DFT (r2SCAN) run on Na2Li2MgZnTe4 (space group Cm), +1.2% uniaxial strain along [010] finished: electron band mass = 0.20 m_0
DFT-PBEsol run on HfZrTi6Ge4 (hafnium zirconium titanium germanide) (space group Amm2) finished: calculated E_gap = 0.00 eV